First-principles data

We ran r2SCAN+rVV10 on one H2O molecule in low-density amorphous form of SiO₂ (at the transition state in the bottleneck of one simulation cell, centered 3.04 Å from the nearest atom of the unperturbed glass, shortest contact H···O 2.51 Å) (remark: the glass is a bond-switching model; one of the path's saddles is unconfirmed, so the barrier may be too low; a lower path may be missing) and found that its highest harmonic frequency from the guest-only partial Hessian is 3880 cm-1, its 2nd highest harmonic normal-mode frequency of the gas species with the glass network fixed is 3770 cm-1, its 3rd largest harmonic wavenumber of the guest species with the host immobilized is 1600 cm-1, its guest harm. vib. freq. (4th highest, glass fixed) is 300 cm-1, its guest harm. vib. freq. (5th highest, glass fixed) is 210 cm-1 and its guest harm. vib. freq. (6th highest, glass fixed) is 90 cm-1.
We ran r2SCAN+rVV10 on one CH4 molecule in silicon oxycarbide (amorphous, 9 at% C, 0 at% H, model formula Si₄₂C₁₀O₆₄) (at rest in the lowest-energy site of one cell, centered 3.15 Å from the nearest atom of the pristine glass, shortest contact H–O 2.77 Å) (remark: the glass is a bond-switching model) and found that its guest harm. vib. freq. (13th highest, glass fixed) is 100 cm-1.
When one H2O molecule in amorphous SiO2 with one OH group to six Si (modelled as Si36O75H6) (at one cell's lowest site, centred 2.56 Å from the nearest atom of the undisturbed glass, closest contact O to H 1.72 Å, at rest) is calculated with r2SCAN+rVV10 (remark: the glass is a bond-switching model), the highest harmonic frequency from the guest-only partial Hessian is 3710 cm-1, the 2nd highest harmonic normal-mode frequency of the gas species with the glass network fixed is 3640 cm-1, the 3rd largest harmonic wavenumber of the guest species with the host immobilized is 1620 cm-1, the guest harm. vib. freq. (4th highest, glass fixed) is 620 cm-1, the guest harm. vib. freq. (5th highest, glass fixed) is 580 cm-1 and the guest harm. vib. freq. (6th highest, glass fixed) is 380 cm-1.
We ran r2SCAN+rVV10 on one CO2 molecule in amorphous SiBCN network in which 8% of the atoms are hydrogen (simulation cell Si₂₈B₂₄N₅₄C₈H₁₀) (at rest in the lowest-energy site of one cell, centered 2.62 Å from the nearest atom of the pristine glass, shortest contact O–H 2.07 Å) (remark: the glass is a bond-switching model; for the intact gas, which may also react with the glass) and found that its guest harm. vib. freq. (7th highest, glass fixed) is 120 cm-1, its guest harm. vib. freq. (8th highest, glass fixed) is 100 cm-1 and its guest harm. vib. freq. (9th highest, glass fixed) is 80 cm-1.
We ran r2SCAN+rVV10 on one Ne atom in organosilicate glass (SiCOH) with two methyl groups to three Si (modelled as Si27C18O45H54) (at one cell's bottleneck, centred 1.88 Å from the nearest atom of the undisturbed glass, closest contact Ne to H 2.09 Å, at the transition state) (remark: the glass is a bond-switching model) and found that its highest harmonic frequency from the guest-only partial Hessian is 210 cm-1 and its 2nd highest harmonic normal-mode frequency of the gas species with the glass network fixed is 110 cm-1.
When one NH3 molecule in non-crystalline Si₄O₅N₂ (at the transition state in the bottleneck of one simulation cell, centered 2.31 Å from the nearest atom of the unperturbed glass, shortest contact H···O 1.96 Å) is calculated with r2SCAN+rVV10 (remark: a learned potential made the glass; one of the path's saddles is unconfirmed, so the barrier may be too low), the highest harmonic frequency from the guest-only partial Hessian is 3660 cm-1, the 2nd highest harmonic normal-mode frequency of the gas species with the glass network fixed is 3600 cm-1, the 3rd largest harmonic wavenumber of the guest species with the host immobilized is 3490 cm-1, the guest harm. vib. freq. (4th highest, glass fixed) is 1660 cm-1, the guest harm. vib. freq. (5th highest, glass fixed) is 1640 cm-1 and the guest harm. vib. freq. (6th highest, glass fixed) is 1050 cm-1.
When one Ne atom in amorphous SiOCN network in which 11% of the atoms are hydrogen (simulation cell Si₄₀O₄₀N₁₈C₁₀H₁₄) (at rest in the lowest-energy site of one cell, centered 2.91 Å from the nearest atom of the pristine glass, shortest contact Ne–H 2.91 Å) is calculated with r2SCAN+rVV10 (remark: the glass is a bond-switching model), the highest harmonic frequency from the guest-only partial Hessian is 60 cm-1 and the 2nd highest harmonic normal-mode frequency of the gas species with the glass network fixed is 40 cm-1.
When one Ne atom in organosilicate glass (SiCOH) with CH2 as a quarter of its bridges (modelled as Si32C16O48H32) (at one cell's bottleneck, centred 1.85 Å from the nearest atom of the undisturbed glass, closest contact Ne to H 2.07 Å, at the transition state) is calculated with r2SCAN+rVV10 (remark: the glass is a bond-switching model), the highest harmonic frequency from the guest-only partial Hessian is 190 cm-1 and the 2nd highest harmonic normal-mode frequency of the gas species with the glass network fixed is 70 cm-1.
We ran r2SCAN+rVV10 on one H2O molecule in non-crystalline ZrO₂ (at rest in the lowest-energy site of one cell, centered 2.12 Å from the nearest atom of the pristine glass, shortest contact H–O 1.31 Å) (remark: a learned potential made the glass; bonds of the glass change; for the intact gas, which may also react with the glass) and found that its guest harm. vib. freq. (7th highest, glass fixed) is 470 cm-1, its guest harm. vib. freq. (8th highest, glass fixed) is 340 cm-1 and its guest harm. vib. freq. (9th highest, glass fixed) is 250 cm-1.
When one Ne atom in non-crystalline Nb₂O₅ (guest at the saddle point in one glass model's migration bottleneck, inside a ring with 5 Nb and 5 O members, centred 2.02 Å from the nearest atom before gas insertion, tightest contact Ne to O 2.32 Å) is calculated with r2SCAN+rVV10 (remark: a learned potential made the glass; the top is approximate, as no saddle converged), the highest harmonic frequency from the guest-only partial Hessian is 320 cm-1 and the 2nd highest harmonic normal-mode frequency of the gas species with the glass network fixed is 300 cm-1.
We ran r2SCAN+rVV10 on one H2 molecule in non-crystalline Si₂N₂O (at rest in the lowest-energy site of one cell, centered 2.73 Å from the nearest atom of the pristine glass, shortest contact H–O 2.57 Å) (remark: a learned potential made the glass) and found that its highest harmonic frequency from the guest-only partial Hessian is 4350 cm-1, its 2nd highest harmonic normal-mode frequency of the gas species with the glass network fixed is 380 cm-1, its 3rd largest harmonic wavenumber of the guest species with the host immobilized is 330 cm-1, its guest harm. vib. freq. (4th highest, glass fixed) is 330 cm-1, its guest harm. vib. freq. (5th highest, glass fixed) is 250 cm-1 and its guest harm. vib. freq. (6th highest, glass fixed) is 170 cm-1.
We ran r2SCAN+rVV10 on one NO molecule in amorphous silicon nitride with 20 at.% incorporated H (SiN:H, simulated as Si₄₄N₆₂H₂₆) (guest stationary in the most stable position of one cell, its centre 1.69 Å from the nearest atom of the empty glass, nearest guest–host pair N–N at 2.11 Å) (remark: the glass is a bond-switching model; the search can miss sites where the gas takes an electron or reacts) and found that its highest harmonic frequency from the guest-only partial Hessian is 1730 cm-1, its 2nd highest harmonic normal-mode frequency of the gas species with the glass network fixed is 440 cm-1, its 3rd largest harmonic wavenumber of the guest species with the host immobilized is 240 cm-1, its guest harm. vib. freq. (4th highest, glass fixed) is 150 cm-1, its guest harm. vib. freq. (5th highest, glass fixed) is 110 cm-1 and its guest harm. vib. freq. (6th highest, glass fixed) is 80 cm-1.
We ran r2SCAN+rVV10 on one NH3 molecule in hydrogen-containing amorphous carbon (36 at.% H, cell formula C₉₆H₅₄) (at one cell's bottleneck, in a ring of 17 C atoms, centred 1.54 Å from the nearest atom of the undisturbed glass, closest contact H to H 1.67 Å, at the transition state) (remark: the glass is a bond-switching model; for the intact gas, which may also react with the glass) and found that its guest harm. vib. freq. (7th highest, glass fixed) is 620 cm-1, its guest harm. vib. freq. (8th highest, glass fixed) is 440 cm-1, its guest harm. vib. freq. (9th highest, glass fixed) is 340 cm-1, its guest harm. vib. freq. (10th highest, glass fixed) is 310 cm-1 and its guest harm. vib. freq. (11th highest, glass fixed) is 260 cm-1.
When one CH4 molecule in a-SiCN:H with 39 at.% H (modeled as Si₃₆N₂₂C₂₈H₅₄) (bottleneck in one amorphous cell, ringed by 13 Si, 10 C and 3 N atoms, centred 1.67 Å from the closest atom of the unperturbed matrix, shortest contact d(H–H) = 1.75 Å, at the TS) is calculated with r2SCAN+rVV10 (remark: the glass is a bond-switching model), the guest harm. vib. freq. (13th highest, glass fixed) is 230 cm-1 and the guest harm. vib. freq. (14th highest, glass fixed) is 210 cm-1.
We ran r2SCAN+rVV10 on one H2 molecule in hydrogenated amorphous silicon carbonitride (SiCN:H) with 21% H (modelled as Si46N32C26H28) (at one cell's bottleneck, in a ring of 6 Si, 3 C and 3 N atoms, centred 1.46 Å from the nearest atom of the undisturbed glass, closest contact H to H 1.81 Å, at the transition state) (remark: the glass is a bond-switching model; for the intact gas, which may also react with the glass) and found that its highest harmonic frequency from the guest-only partial Hessian is 4310 cm-1, its 2nd highest harmonic normal-mode frequency of the gas species with the glass network fixed is 1130 cm-1, its 3rd largest harmonic wavenumber of the guest species with the host immobilized is 670 cm-1, its guest harm. vib. freq. (4th highest, glass fixed) is 580 cm-1 and its guest harm. vib. freq. (5th highest, glass fixed) is 420 cm-1.
When one CH4 molecule in phosphosilicate glass with one P to eight Si (modelled as Si32P4O74) (at one cell's bottleneck, in a ring of 9 Si, 1 P and 10 O atoms, centred 2.12 Å from the nearest atom of the undisturbed glass, closest contact H to O 2.07 Å, at the transition state) is calculated with r2SCAN+rVV10 (remark: the glass is a bond-switching model), the guest harm. vib. freq. (13th highest, glass fixed) is 220 cm-1 and the guest harm. vib. freq. (14th highest, glass fixed) is 210 cm-1.
We ran r2SCAN+rVV10 on one Xe atom in fluorosilicate glass (SiOF) with 7% F (modelled as Si36F8O68) (at one cell's lowest site, centred 2.98 Å from the nearest atom of the undisturbed glass, closest contact Xe to F 3.19 Å, at rest) (remark: the glass is a bond-switching model) and found that its highest harmonic frequency from the guest-only partial Hessian is 70 cm-1, its 2nd highest harmonic normal-mode frequency of the gas species with the glass network fixed is 60 cm-1 and its 3rd largest harmonic wavenumber of the guest species with the host immobilized is 30 cm-1.